DFT results

Formula & Case & Theory & Remark & Bond length I-H [Å] & Bond length I-Ru (to the surface) [Å] & Height above the adsorbate-free surface's top heavy atom [Å] \\
\hline
clean (110) surface of RuAl & I atom (bonded to H, and to 2 Ru of the surface) of intact adsorbed HI, coverage 1.00 per nm² & r2SCAN+rVV10 & at best metastable, as a reacted form is lower & 1.68 & 2.72 & 2.4 \\